DFT results

Hg4SSe2Te (R3m) by Stillinger-Weber (force field) (remark: without LO-TO splitting) => maximum zone-center phonon frequency (no LO-TO splitting) 330 cm⁻¹
trigonal MgAt₂ (P3̄m1) by rev-vdW-DF2 (remark: without LO-TO splitting) => maximum zone-center phonon frequency (no LO-TO splitting) 243 cm⁻¹
tetragonal Pd₉MnTa₂ (P4/mmm) by DFT-PBEsol (remark: without LO-TO splitting) => maximum zone-center phonon frequency (no LO-TO splitting) 221 cm⁻¹
tetragonal Zr₂CaSrO₆ (P4/mmm) by rigid-ion Morse (force field) (remark: without LO-TO splitting) => maximum zone-center phonon frequency (no LO-TO splitting) 950 cm⁻¹
triclinic C₃₀H₃₂N₂O₂ (P1̄), at 1 GPa by HSE06+D3(BJ) (remark: without LO-TO splitting) => maximum zone-center phonon frequency (no LO-TO splitting) 3240 cm⁻¹
hexagonal PdNaSb (P6₃/mmc) by PET-OMat-S (machine-learned potential) (remark: without LO-TO splitting) => maximum zone-center phonon frequency (no LO-TO splitting) 231 cm⁻¹
trigonal Pu₂O₂S (P3̄m1), +0.8% uniaxial strain along [0001] by MACE-MPA-0 (machine-learned potential) (remark: without LO-TO splitting) => maximum zone-center phonon frequency (no LO-TO splitting) 347 cm⁻¹
cubic Zn₁₂Mn (Im3̄) by PET-OMat-S (machine-learned potential) (remark: without LO-TO splitting) => maximum zone-center phonon frequency (no LO-TO splitting) 223 cm⁻¹